First-principles data

At the rVV10 level, C15 NbCr2 (Fd-3m, cubic) shows an E_f of -0.04 eV atom⁻¹. When NbCr2 (Fd-3m) is measured, the formation enthalpy is -20.9 kJ/mol.